## amorphous indium-gallium oxide (1:2 In:Ga), O atom (of a hydroxyl; neighbours Ga at 1.92 Å (which has 4 O), In at 2.13 Å (6 O); H at 0.976 Å; 0.98 Å from the defect) at interstitial H (charge +1; as a hydroxyl; nearest metals Ga at 2.5 Å, In at 2.6 Å, Ga at 2.7 Å, Ga at 2.8 Å and In at 3.2 Å)
LAK ΔSCF on r2SCAN geometries results
remark: a learned potential made the glass; without the cell's charged background, about 0.2 eV higher per unit of positive charge
ΔBE(O 1s) relative to the O mean in the defect-free film: 1.79 eV

## monoclinic HfO2(001)/amorphous SiO2 stack, O atom (bonded to 4 Hf at 2.08 to 2.27 Å; 2.6 Å from the defect's centre; 2.5 Å into the monoclinic HfO2 from the interface) at an O vacancy (charge +2; 3.4 Å into the monoclinic HfO2 from the interface) in a stack
HSE06 ΔSCF results
remark: atoms' shifts narrowly missed their lab check; one small model of the interface; atoms move off their sites; the defect has rebonded away from its first site
O 1s BE shift vs. the mean BE inside defect-free m-HfO2: 1.06 eV

## Al2SiO5/GaN(0001) interface, O atom (bonded to 1 Si at 1.62 Å and 2 Al at 1.81 to 2.09 Å; 3.1 Å from the defect's centre; 3.1 Å into the amorphous Al2SiO5 from the interface at the Ga face (0001) of GaN) at a Ga dangling bond (backed by three N) with added OH (charge 0; 0.2 Å into the amorphous Al2SiO5 from the interface at the Ga face (0001) of GaN) in a stack
PBEsol ΔSCF on HSE06 geometries results
remark: atoms' shifts narrowly missed their lab check; one small model of the interface
EB − ⟨EB⟩ for O 1s (average taken inside the amorphous Al2SiO5 without the defect): -0.07 eV
initial-state part of ΔEB(O 1s) w.r.t. the mean EB of interior sites in amorphous Al2SiO5 with the defect absent: 0.04 eV
final-state term in ΔEB(O 1s), taking the interior mean of the defect-free amorphous Al2SiO5 as zero: -0.11 eV

## SiO2 on the {0001} faces of 4H-SiC, O atom (bonded to 2 Si at 1.61 to 1.62 Å with an angle of 157°; 3.3 Å from the defect's centre; 2.2 Å into the amorphous SiO2 from the interface at the C face (000-1) of 4H-SiC) at a C dangling bond (backed by three Si) with added Cl (charge 0; 0.1 Å into the 4H-SiC from the interface at the C face (000-1) of 4H-SiC) in a stack
PBEsol ΔSCF on HSE06 geometries results
remark: atoms' shifts narrowly missed their lab check; one small model of the interface
EB − ⟨EB⟩ for O 1s (average taken inside the amorphous SiO2 without the defect): -0.45 eV
initial-state part of ΔEB(O 1s) w.r.t. the mean EB of interior sites in amorphous SiO2 with the defect absent: -0.03 eV
final-state term in ΔEB(O 1s), taking the interior mean of the defect-free amorphous SiO2 as zero: -0.42 eV

## cubic yttrium oxide (#206), vacancy-germanium pair (V_Y–Ge_Y), charge -2, on the Y site with 6 O at 2.28 Å and the Y site with 6 O at 2.25 to 2.33 Å, atom: O with 1 Ge at 1.80 Å and 2 Y at 2.28 to 2.36 Å, 1.8 Å from the defect
r2SCAN ΔSCF results
remark: such values missed their lab check
O 1s core-level shift relative to the perfect crystal: 0.24 eV
initial-state component of the oxygen 1s XPS chemical shift, referenced to the defect-free host: 0.20 eV
final-state relaxation contribution to the O 1s BE shift from the perfect-lattice value: 0.04 eV

## hydroxylated (0001) surface of wurtzite ZnO with 5.6 bridging OH groups per nm², O atom (in C2H7InNO; bonded to H and In) of the adsorbed product of the step O-In(NMe2)2* + H2O → O-In(NMe2)(OH)* + HNMe2 (earlier: In(NMe2)3 monomer binds at O-H and loses NMe2 as HNMe2), at a coverage of 0.92/nm²
r2SCAN ΔSCF on r2SCAN+rVV10 geometries results
remark: not checked against measurements; the slab has an unscreened polarization field; the product may have lower forms
O 1s chemical shift referenced to the oxygen atom bonded to 2 H in the free H2O molecule: -5.80 eV
O 1s CLS in the initial-state approximation, relative to O bonded to 2 H in an isolated H2O molecule: -2.66 eV
final-state contribution to the O 1s core-level shift relative to O bonded to 2 H in gas-phase H2O: -3.14 eV

## amorphous In-Ga-Zn oxide (In:Ga:Zn = 1:4:1), O atom (of those within 4 Å) whose 1s level changes most at an O vacancy holding two H (charge 0)
LAK ΔSCF on r2SCAN geometries results
remark: not checked against measurements; a learned potential made the glass; some sites include a lasting rearrangement of the glass
ΔEB(O 1s) relative to the O average in the defect-free film (mean of 8 sites): 0.12 eV
Eb(O 1s, lowest of 8 sites) − Eb(O 1s, defect-free film mean): -0.72 eV
O 1s core-level shift (CLS) from the mean O 1s BE of the defect-free film, maximum across 8 sites: 0.88 eV
O 1s XPS BE shift variability between sites (1 SD, n = 8): 0.56 eV

## bare Si(111), with adatoms and rest atoms (2×2), O atom (bonded to H and C, and to Si of the surface) of intact adsorbed EtOH, coverage 0.65 per nm²
r2SCAN ΔSCF on r2SCAN+rVV10 geometries results
remark: not checked against measurements; the real surface's full reconstruction is left out
O 1s core-level shift relative to O bonded to H and C in gaseous EtOH: 0.81 eV
initial-state part of the O 1s shift (relative to O bonded to H and C in gaseous EtOH): 3.70 eV
final-state (screening) part of the O 1s shift (relative to O bonded to H and C in gaseous EtOH): -2.89 eV

## zirconium silicate (ZrSiO4) (#141), vacancy-lanthanum pair (V_O–La_Zr), charge +1, atom: O with 2 Si at 1.65 to 1.75 Å and 1 Zr at 2.33 Å, 4.2 Å from the defect
HSE06 ΔSCF on r2SCAN geometries results
remark: such values missed their lab check
O 1s core-level shift relative to the perfect crystal: 1.64 eV

## (001)Si/Al2O3 structure, O atom (bonded to 2 Al at 1.70 to 1.71 Å with an angle of 137°; 6.1 Å from the defect's centre; 3.6 Å into the amorphous Al2O3 from the other interface) at an O vacancy (charge 0; 6.7 Å into the amorphous Al2O3 from the interface) in a stack
HSE06 ΔSCF results
remark: atoms' shifts narrowly missed their lab check; one small model of the interface; includes a wider rearrangement of the stack
EB − ⟨EB⟩ for O 1s (average taken inside the amorphous Al2O3 without the defect): -1.74 eV

## amorphous In-Ga-Zn-O (In:Ga:Zn = 1:1:2), O atom (neighbours Zn at 1.98 Å (which has 4 O), Zn at 2.00 Å (4 O), In at 2.15 Å (5 O), In at 2.25 Å (6 O); 2.56 Å from the defect) at an O vacancy (charge 0; the missing O was bonded to 1 In and 2 Zn; nearest metals Zn at 1.6 Å, Zn at 1.6 Å, In at 2.1 Å, Zn at 2.8 Å and In at 3.0 Å)
r2SCAN ΔSCF results
remark: not checked against measurements; a learned potential made the glass
ΔBE(O 1s) relative to the O mean in the defect-free film: -0.62 eV

## SiO2 on Si(001), O atom (bonded to 2 Si at 1.61 to 1.66 Å with an angle of 135°; 3.6 Å from the defect's centre; 0.5 Å into the Si from the interface) at a Si dangling bond (backed by three Si, a model of the Pb1 centre) with Sb in place of the Si (charge 0; 0.3 Å into the Si from the interface) in a stack
r2SCAN ΔSCF on HSE06 geometries results
remark: atoms' shifts narrowly missed their lab check; one small model of the interface; includes this model's interface dipole
EB − ⟨EB⟩ for O 1s (average taken inside the amorphous SiO2 without the defect): -1.48 eV